An ordered monolayer of the thiol C4H10S (R-SH → RS* + ½ H2, R = butyl) on pristine (10-10) facet of Ru (3.49 molecules/nm², 2 per cell) was studied in BEEF-vdW on rev-vdW-DF2 geometries (remark: not checked against measurements), where its ΔE_rxn per molecule (vs uncoated surface + gas, negative if favourable) equals -2.09 eV and its Φ_bare equals 4.95 eV.

Within r2SCAN with semicore states, a Zn atom (bonded to 4 O at 1.97 to 1.99 Å) in amorphous indium zinc oxide with an atomic In:Zn ratio of 1:1 (melt-quench model no. 7, without defects) (remark: such values missed their lab check; a learned potential made the glass) is found to have a ⁶⁷Zn quadrupolar coupling constant C_Q of -16.7 MHz.